- GaInP2 [P-4m2]: SevenNet-l3i5 (machine-learned potential) modulus of rigidity (Hill average) 36.54 GPa, isotropic Young's modulus in the Voigt–Reuss–Hill (VRH) scheme 91.97 GPa, C11 117.4 GPa, C12 29.04 GPa, C13 45.07 GPa, C33 98.47 GPa
- GeSiCSn [P3m1]: PBE lattice constant a 3.766 angstrom, unit cell dimension c 12.40 angstrom, theoretical density 5.046 g/cm³, mean nearest-neighbor separation 2.196 angstrom
- NbLaO3 [Pm-3m]: TPSS mean density of states in a window of roughly ±0.2 eV centred on EF 0.473 states/eV per atom
- awaruite (FeNi3), at a pressure of 2.5 GPa: LDA theoretical bandgap 0.00 eV
- GeIn2S2Te2, isolated sheet: PBE (remark: doubtful) electron work function 5.39 eV
- GeBi2Se2Te2, sheet: PET-OMat-S (machine-learned potential) ΔEf -0.25 eV/atom
- Sn3ZrS8 [R-3m]: PET-OMAD-S+D3(BJ) (machine-learned potential) mean atomic volume 21.7 Å3/atom
- TiVCN [R3m], under uniaxial strain of -1% in the [0001] direction: LDA mean strain normal to the load axis 0.248 %
- VZrO4 [Pmc21], FM spin arrangement: PBE (remark: doubtful: it includes the strain energy of another functional's geometry) ΔEf -2.78 eV/atom
- rock-salt erbium monoarsenide: WC (remark: not the ground state; doubtful: the run may have ended in a false, metastable or unconverged electronic or spin state) mean density of states in a window of roughly ±0.2 eV centred on EF 8.558 states/eV per atom, average band velocity magnitude at EF 0.359 10⁵ m/s, spin polarisation near the Fermi level -95.66 %
- SnGeC14 [P-4m2]: PBEsol average electron effective mass 0.41 m0
- MgLaYO4 [I4mm]: r²SCAN average electron effective mass 0.54 m0
- Al2InScN4 [Pm], under uniaxial strain of +1.2% in the [010] direction: PBE theoretical bandgap 2.08 eV
- Mg2Sn2STe3 [Pmmm], +4.5% biaxial strain in the (001) plane: SevenNet-l3i5 (machine-learned potential) mean atomic volume 29.1 Å3/atom
- VMo2WS8 [P-6m2]: r²SCAN net magnetic moment μ 0.08 μ_B/atom
- WMoSe3Te, sheet, +0.75% uniaxial strain in its plane, at right angles to a shortest lattice vector: PBEsol harmonic mean of the directional hole effective masses 0.586 m0, E(ε) − E(0) 0.589 meV atom⁻¹, uniaxial membrane stress (negative in compression) 0.815 N/m